Simulation summary

[r2SCAN+rVV10] InMe3 adsorbed on Si(100)-(2×1), with one H on each dimer atom, associative (non-dissociative) adsorption at 0.85 nm⁻² (remark: at best metastable, as a reacted form is lower in r2SCAN+rVV10): shortest bond from adsorbate In to surface H = 2.24 Å